[r²SCAN] Ir8Si (No. 65): bulk modulus = 335 GPa
[r²SCAN] MnGaO3 (No. 2): energy above competing phases = 17 meV/atom
[r²SCAN+U] MgNi4O5 (No. 194): theoretical least direct gap = 3.68 eV
[r²SCAN+D4] CuGe10SbTe12 (No. 164): density = 6.24 g/cm³, energy above competing phases = 65 meV/atom
[r²SCAN] Y5AgAlBi (No. 69), neutral Bi vacancy (V_Bi): change of the net moment by a vacancy = 0.00 μB
[r²SCAN+U, from the elastic constants] PrBi8Fe7(BO3)16 (No. 148): longitudinal sound speed of a polycrystal = 6.21 km/s, shear sound speed of a polycrystal = 3.21 km/s, Debye temperature from the elastic constants = 468 K
[band alignment in G0W0 (on r²SCAN's bands)] Hg2(S3)(SO4) (No. 2), (100) face (remark: the crystal distorts in a learned potential): ionisation energy by G0W0 at the most stable face = 6.54 eV, electron affinity by G0W0 = 3.93 eV
[r²SCAN+rVV10] Bi3Mg2Br4 (No. 143), (0001) face: surface energy = 0.09 J/m2
[r²SCAN] Ac2TiO5 (No. 14): magnetic moment = 0.00 μB/atom
[HSE] GaVSiO5 (No. 62): theoretical band gap = 3.31 eV
[r²SCAN+rVV10] Al2Si4O10(O2) (No. 2): formation energy = -2.90 eV/atom
[r²SCAN] Nb3GaSi5 (No. 5), (001) face: surface energy = 2.22 J/m2
[BEEF-vdW] PtSnTe (Pbca), interstitial H (remark: in a cell of 24 atoms): binding energy of one added H atom = -0.84 eV, volume that one added H atom takes up = 9.4 Å³
[r²SCAN] TaGe (No. 129): volume = 16.7 Å³/atom
[HSEsol] Al15BiSb8As8 (No. 5): theoretical band gap with spin-orbit coupling = 0.40 eV, density = 4.37 g/cm³, energy above competing phases = 67 meV/atom
[r²SCAN+rVV10] CaNiSi2 (No. 63): formation energy = -0.62 eV/atom
[r²SCAN] NdYb2Ag2 (No. 127): bulk modulus = 45 GPa
[HSE06, of the electrons alone, at long wavelengths] Lu2ScAlO6 (No. 14): birefringence = 0.038, refractive index = 1.979
[r²SCAN] NaInSe2 (No. 166): shear modulus = 27 GPa, Young's modulus = 67 GPa
[r²SCAN] TiNbMo (P3m1), (11-20) surface: surface energy = 2.36 J/m2
[HSE] CsKZnBe2Te4 (C2/m): theoretical band gap = 2.76 eV
[HSE] lisiguangite (BiCuPtS3): theoretical band gap = 1.44 eV
[r²SCAN] potassium trifluorostannate(II) (KSnF3) (No. 198): density = 3.33 g/cm³, energy above competing phases = 86 meV/atom, cohesive energy = 3.97 eV/atom
[r²SCAN+D4] GaSe2 (No. 2): bulk modulus = 22 GPa